DFT results

| compound | case | functional | remark | result |
|---|---|---|---|---|
| glassy hafnium lanthanum oxynitride (La/(Hf+La) = 0.43, N/(N+O) = 0.28) | - | r²SCAN+rVV10 | a learned potential made the glass | Cahill-Pohl minimum thermal conductivity at 300 K 0.76 W/(m K); Cahill-Pohl minimum thermal conductivity at high temperature 0.82 W/(m K); longitudinal speed of sound 4.47 km/s; transverse speed of sound 2.26 km/s |
| glassy silicon-nitrogen (42.9 at.% Si and 57.1 at.% N) | carbon replacing nitrogen, mean of the individual site values | HSE06 | this method failed its lab check in oxides; a learned potential made the glass; only 3 of 6 sites gave a value | effective correlation energy U (charge +1) 1.81 eV |
| glassy As<sub>0.39</sub>Se<sub>0.21</sub>S<sub>0.4</sub> | - | r²SCAN+rVV10 | a learned potential made the glass | harmonic heat capacity (500 K) 0.412 J/(g K); harmonic heat capacity (600 K) 0.416 J/(g K) |
| glassy Ge<sub>0.42</sub>Sb<sub>0.27</sub>Te<sub>0.31</sub> | - | r²SCAN with HSE06's shift | a learned potential made the glass | refractive index at 1550 nm 5.246 |
| glassy Al<sub>0.37</sub>Si<sub>0.34</sub>La<sub>0.29</sub>O<sub>1.67</sub> | - | r²SCAN+rVV10 | a learned potential made the glass; this method failed its lab check; its conductivities tend to be low | Allen-Feldman thermal conductivity (100 K) 0.384 W/(m K); Allen-Feldman thermal conductivity (150 K) 0.533 W/(m K); Allen-Feldman thermal conductivity (200 K) 0.640 W/(m K); Allen-Feldman thermal conductivity (250 K) 0.716 W/(m K); Allen-Feldman thermal conductivity (400 K) 0.845 W/(m K); Allen-Feldman thermal conductivity (500 K) 0.888 W/(m K) |
| glassy Nb<sub>0.45</sub>Ta<sub>0.33</sub>Hf<sub>0.22</sub>O<sub>2.39</sub> | - | r²SCAN+rVV10 | a learned potential made the glass | density 6.08 g/cm³ |
| glassy Si<sub>0.64</sub>Ge<sub>0.31</sub>P<sub>0.05</sub>O<sub>2.025</sub> | - | r²SCAN+rVV10 | a learned potential made the glass; the cells have voids | density 2.71 g/cm³ |
| glassy Ge<sub>0.08</sub>Te<sub>0.78</sub>Se<sub>0.14</sub> | - | r²SCAN+rVV10 | a learned potential made the glass | density 5.507 g/cm³; Young's modulus 20.388 GPa; mean coordination 2.360; mean bond length 2.734 Å; formation energy 0.069 eV/atom |